PBEsol gives Zn2AlIn2MnS8 [C2/m, no. 12] a formation energy of -0.73 eV/atom.

vdW-DF3-opt2 predicts that a (100)-oriented LaIr2GeSi surface [I4mm, no. 107] (8.3 Å film) (remark: doubtful: it includes the strain energy of another functional's geometry) has a surface energy of 1.75 J/m2.

HSE06 predicts that Ga4AlAsSb4 [Imm2, no. 44] has a calculated widest gap near the Fermi level of 0.906 eV and a calculated gap between filled and empty levels of 0.906 eV.

HISS gives S substituting for Cl in elpasolite Cs2NaYCl6 (1 in 24) a net spin moment of the cell of 1 μB and a largest spin moment on one atom of 0.777 μB.

r2SCAN gives a (100)-oriented LaPdGeN surface [P4/nmm, no. 129] (5.9 Å film) a density of states within about 0.2 eV of the Fermi level of 0.426 states/eV per atom.

r²SCAN+SOC gives a (001)-oriented SrCaInN surface [Cmcm, no. 63] (7.4 Å film) (remark: doubtful: it includes the strain energy of another functional's geometry) a surface energy of 0.67 J/m2.

r2SCAN predicts that a neutral Mg antisite on the As site in Mg4Rh7As6 [Im-3m, no. 229] (34-atom cell) has a density of states within about 0.4 eV of the Fermi level of 0.289 states/eV per atom.

HISS predicts that a neutral Sr vacancy (15-fold site) in Sr3Zn3Al [P-1] (28-atom cell) has a density of states within about 0.4 eV of the Fermi level of 0.530 states/eV per atom.